Calculated properties

DFT (r2SCAN) predicts that Ca₄Li₂PNSe₂ in I4/mmm (remark: doubtful: the cell and its end members may not have kept one structure) has an alloy formation enthalpy from the P4/mmm parent compounds LiCa₂NSe and LiCa₂PSe of -16.64 meV/atom.